Computed values

With PBEsol, we obtain for the (11$\bar{2}$0) Fe$_4$Ni$_3$ surface in R3m (slab thickness = 6.2 Å) a work function Φ of 4.3 eV.

With HISS, we obtain for the (1 0 0) NpPd$_2$Si$_2$ surface in I4/mmm (slab thickness = 4.0 Å) (remark: not the ground state) a work function Φ of 4.3 eV.

Calculations on the (1 0 0) VO surface in P4/nmm (slab thickness = 7.0 Å) with WC yield a work function Φ of 3.4 eV.

Calculations on the (10$\bar{1}$0) LuPtSn surface in P$\bar{6}$2m (slab thickness = 12.8 Å) with r2SCAN yield a work function Φ of 3.6 eV.

With HSE06, we obtain for the (0 0 1) TaRhP surface in Pnma (slab thickness = 7.1 Å) (remark: doubtful) a work function Φ of 4.2 eV.

With optB88-vdW, we obtain for a neutral Mo-on-S antisite (next to 1 Re and 2 Ti) in a sheet of TiMoReS6 (27-atom cell) (remark: doubtful) a work function Φ of 5.0 eV.

With HSE06, we obtain for the (001) surface of LaBi2Sb2 in Cmcm (7.1 Å film) a work function Φ of 3.9 eV.

Calculations on the (0 0 1) Mg$_2$PdAu$_8$ surface in C2/m (slab thickness = 18.6 Å) with SOGGA yield a work function Φ of 4.7 eV.

Calculations on the (0 1 0) Ru$_2$Co$_2$NiAl$_5$ surface in Amm2 (slab thickness = 8.1 Å) with r²SCAN+rVV10 yield a work function Φ of 4.9 eV.

With HSE06, we obtain for the (001) surface of PtPd8Sn2 in Immm (11.8 Å film) a work function Φ of 4.8 eV.

Calculations on a (110) film of BaVS$_3$ (thickness ≈ 11 Å, Te substituted for the outermost S) with SOGGA yield a work function Φ of 3.8 eV.

With PBEsol, we obtain for the (10$\bar{1}$0) Ti$_3$Co$_2$Al$_3$ surface in P$\bar{6}$2m (slab thickness = 11.6 Å) a work function Φ of 4.1 eV.

Calculations on the (0 1 0) Nb$_3$Mo$_2$Ru surface in Cmmm (slab thickness = 13.5 Å) with HSE06 yield a work function Φ of 4.3 eV.

Calculations on the (0 0 1) Y$_2$SiSe surface in I4$_1$/amd (slab thickness = 8.6 Å) with r²SCAN+SOC yield a work function Φ of 3.6 eV.

Calculations on a (100) film of MgYAl$_4$ (~9 Å thick ({11-20} of the parent hexagonal lattice), outermost Mg replaced by Cd) with BLYP yield a work function Φ of 3.4 eV.

With HSE06, we obtain for the (1 0 0) LaIrGeN surface in P4/nmm (slab thickness = 8.1 Å) a work function Φ of 3.3 eV.

With r2SCAN, we obtain for the (001) surface of LaO3 in Cmcm (6.2 Å film) a work function Φ of 4.0 eV.

Calculations on a (010) film of MnFe3Co (about 8 Å thick (on the ordered crystal's own axes), with Pt for the outermost Mn) with PBEsol yield a work function Φ of 5.1 eV.

With PBEsol, we obtain for the (100) surface of VRhAs in Pnma (12.1 Å film) (remark: doubtful) a work function Φ of 4.1 eV.

With r2SCAN, we obtain for the (0 0 1) Ti$_5$O$_2$ surface in C2/c (slab thickness = 5.4 Å) a work function Φ of 3.1 eV.

With LDA, we obtain for the (1 0 0) CaTi$_2$Ga$_4$ surface in I4/mmm (slab thickness = 6.8 Å) a work function Φ of 4.6 eV.

With PBEsol, we obtain for the (0 0 1) Ni$_8$InSn$_2$ surface in Immm (slab thickness = 5.5 Å) a work function Φ of 4.7 eV.

Calculations on a (010) film of La5FeAg2 (about 12 Å thick (on the ordered crystal's own axes), with Ce for the outermost La) with PBEsol yield a work function Φ of 3.1 eV.

With HSE06, we obtain for the (1 0 0) Ir$_4$Pt$_5$ surface in I4/mmm (slab thickness = 16.5 Å) a work function Φ of 5.2 eV.